Simulation summary

IrNi5 [P-62m], +1.5% biaxial strain in the (0001) plane
functional: rMS-RPBEl
electronic DOS in a window of about ±0.2 eV centered on the Fermi energy: 1.322 states/eV per atom
degree of spin polarisation around E_F: -60.42 %
largest atomic spin magnetic moment: 0.811 Bohr magnetons

B4Ta3 [Immm], +1.5% uniaxial strain along [001]
functional: OFR2
electronic DOS in a window of about ±0.2 eV centered on the Fermi energy: 0.263 states/eV per atom

MoSi2Zr2 [P4/mbm], +1.8% shear strain between [110] and [001]
functional: PBEsol
electronic DOS in a window of about ±0.2 eV centered on the Fermi energy: 0.361 states/eV per atom
strain energy: 2.384 meV per atom
tangential stress: 2.523 GPa

Ag3MnTi4 [P4/mmm]
functional: r2SCAN
electronic DOS in a window of about ±0.2 eV centered on the Fermi energy: 0.726 states/eV per atom
degree of spin polarisation around E_F: 5.24 %
largest atomic spin magnetic moment: 1.005 Bohr magnetons

W2MoGe2Si4 [Fmm2], +4.5% shear strain between [001] and [100]
functional: PBEsol
electronic DOS in a window of about ±0.2 eV centered on the Fermi energy: 0.149 states/eV per atom
strain energy: 12.19 meV per atom
tangential stress: 6.174 GPa

ZrPd3 [Pm-3m], on the lattice of YPd3
functional: PBEsol
electronic DOS in a window of about ±0.2 eV centered on the Fermi energy: 0.531 states/eV per atom
Fermi-surface average of v_F: 2.193 10⁵ m/s
VRH Poisson's ratio: 0.288
v_L (polycrystal): 4.779 km/s
v_t (polycrystal): 2.607 km/s
Debye temperature from elastic wave velocities: 338.8 K

Mo3Co3Ni2 [Pmm2], on the lattice of Mo3Co3Pt2
functional: PBEsol
electronic DOS in a window of about ±0.2 eV centered on the Fermi energy: 1.104 states/eV per atom
degree of spin polarisation around E_F: -29.46 %
Voigt–Reuss–Hill shear modulus: 56.86 GPa
E_VRH: 151.4 GPa
largest atomic spin magnetic moment: 1.709 Bohr magnetons
VRH Poisson's ratio: 0.332

MoO6Pb3 [C2/m], on the lattice of Ca3MoO6
functional: PBEsol
electronic DOS in a window of about ±0.2 eV centered on the Fermi energy: 0.062 states/eV per atom

ordered In1.5Ga0.5S2Te [Cm], at 3 GPa
functional: PBEsol
remark: doubtful: the average over energy may be far from the value at the Fermi level itself, and can even change the other way
electronic DOS in a window of about ±0.2 eV centered on the Fermi energy: 0.080 states/eV per atom

1T-SSeTi
functional: r2SCAN+rVV10
electronic DOS in a window of about ±0.2 eV centered on the Fermi energy: 0.169 states/eV per atom
Fermi-surface average of v_F: 2.780 10⁵ m/s
Voigt–Reuss–Hill shear modulus: 26.62 GPa
E_VRH: 65.00 GPa
elastic tensor component C11: 133.5 GPa
elastic tensor component C12: 29.70 GPa

Ag5Mg4Sr [P4/mmm]
functional: HSE06
remark: doubtful
electronic DOS in a window of about ±0.2 eV centered on the Fermi energy: 0.370 states/eV per atom

Sn3C2 [I-4m2]
functional: HSE06
remark: doubtful
electronic DOS in a window of about ±0.2 eV centered on the Fermi energy: 0.211 states/eV per atom

Sc6Te2Zn [P-62m]
functional: PBEsol
electronic DOS in a window of about ±0.2 eV centered on the Fermi energy: 1.155 states/eV per atom

MoNi3Si5 [P3m1]
functional: PBEsol
electronic DOS in a window of about ±0.2 eV centered on the Fermi energy: 0.387 states/eV per atom

MoPt [Pmma]
functional: MS0
electronic DOS in a window of about ±0.2 eV centered on the Fermi energy: 0.603 states/eV per atom
Fermi-surface average of v_F: 4.190 10⁵ m/s

Al4IrRh3 [P4/mmm], at 5 GPa
functional: HSE06
electronic DOS in a window of about ±0.2 eV centered on the Fermi energy: 0.155 states/eV per atom